| compound | space group | system | theory | remark | result |
|---|---|---|---|---|---|
| monoclinic Al2In4AsPSb4 | C2 | under 3 GPa | HSE06 hybrid DFT | - | longest distance from In to its first shell of neighbours 2.753 Å; change in volume -4.870 % |
| Rb2KInBr4 | P2/m | +2% uniaxial strain along [001] | r2SCAN meta-GGA | - | longest distance from In to its first shell of neighbours 3.365 Å; mean transverse strain -0.739 % |
| monoclinic indium tantalum selenide (InTaSe4) | P2/c | +1% [100] uniaxial strain | r2SCAN meta-GGA | - | longest distance from In to its first shell of neighbours 2.844 Å; mean transverse strain -0.287 % |
| thortveitite-type In2Ge2O7 | C2/m | +1.5% biaxial strain in the (001) plane, other dimensions held | r2SCAN meta-GGA | doubtful: two programs disagree under PBEsol | longest distance from In to its first shell of neighbours 2.261 Å |
| monoclinic Ir-In compound IrIn2 | C2/m | ε_biax = +1.5% in the (001) plane | r2SCAN meta-GGA | - | longest distance from In to its first shell of neighbours 3.273 Å; strain normal to the (001) plane -1.692 % |
| orthorhombic indium aluminum phosphide (InAl2P3) | Imm2 | ε_biax = +1.2% in the (001) plane | DFT (PBEsol) | - | longest distance from In to its first shell of neighbours 2.554 Å; strain normal to the (001) plane -1.292 % |
| orthorhombic indium gallium nitride (InGa3N4) | Amm2 | ε_biax = +2% in the (001) plane | r2SCAN meta-GGA | - | longest distance from In to its first shell of neighbours 2.131 Å; strain normal to the (001) plane -2.340 % |
| monoclinic Al4GaInP2As4 | Cm | ε_biax = +2% in the (100) plane | r2SCAN meta-GGA | - | longest distance from In to its first shell of neighbours 2.642 Å; strain normal to the (100) plane -0.962 % |
| orthorhombic Zn-Pt-In compound ZnPt2In | Pmm2 | ε_biax = -0.5% in the (010) plane | r2SCAN meta-GGA | - | longest distance from In to its first shell of neighbours 3.081 Å; strain normal to the (010) plane 0.547 % |
| Sc2InAlN4 | P2/m | +2.4% uniaxial strain along [100] | r2SCAN meta-GGA | - | longest distance from In to its first shell of neighbours 2.305 Å; mean transverse strain -0.535 % |
| monoclinic indium selenide (InSe) | C2/m | ε_biax = +1.5% in the (100) plane | HSE06+D3 | - | longest distance from In to its first shell of neighbours 2.786 Å |
| Ru4Al3In9 | P1 | -1.2% biaxial strain in the (001) plane | r2SCAN meta-GGA | - | longest distance from In to its first shell of neighbours 3.278 Å; strain normal to the (001) plane 0.910 % |
| Ba2In2O5 | Ima2 | -1% biaxial strain in the (001) plane | r2SCAN meta-GGA | - | longest distance from In to its first shell of neighbours 2.290 Å; strain normal to the (001) plane 0.844 % |
| monoclinic Ga2In2S5Se | C2 | -3% [100] uniaxial strain | HSE06 hybrid DFT | - | longest distance from In to its first shell of neighbours 2.834 Å; mean transverse strain 1.106 % |
| monoclinic GaAlIn2As2Sb2 | Pm | ε_biax = +1.5% in the (001) plane | r2SCAN meta-GGA | - | longest distance from In to its first shell of neighbours 2.810 Å; strain normal to the (001) plane -0.853 % |
| monoclinic magnesium copper indium sulfide (MgCu2In2S5) | Cm | ε_biax = +1.5% in the (010) plane | r2SCAN meta-GGA | - | longest distance from In to its first shell of neighbours 2.539 Å; strain normal to the (010) plane -1.166 % |